Simulation summary

TiNbN2 in P4/mmm, tetragonal, dilute limit of Si doping / DFT-r2SCAN / heat of solution of Si on N's site: 3.64 eV / heat of solution of Si on N's site at saturation: 4.56 eV / change of volume by one atom of Si on N's site: 11.9 Å³
Hf2BN in Cmcm, orthorhombic, dilute limit of Si doping / DFT-r2SCAN / heat of solution of Si on N's site: 1.06 eV / heat of solution of Si on N's site at saturation: 3.03 eV / change of volume by one atom of Si on N's site: 15.4 Å³
ScHf3N4 in Pm-3m, cubic, dilute limit of Si doping / DFT-r2SCAN / heat of solution of Si on N's site: 2.73 eV / heat of solution of Si on N's site at saturation: 4.08 eV / change of volume by one atom of Si on N's site: 14.0 Å³
Ti5TaN6 in C2/m, monoclinic, dilute limit of Si doping / DFT-r2SCAN / heat of solution of Si on N's site: 4.37 eV / heat of solution of Si on N's site at saturation: 5.23 eV / change of volume by one atom of Si on N's site: 12.4 Å³
Zr2TiN3 in Immm, dilute Si solute / DFT-r2SCAN / heat of solution of Si on N's site: 2.98 eV / heat of solution of Si on N's site at saturation: 3.95 eV / change of volume by one atom of Si on N's site: 13.7 Å³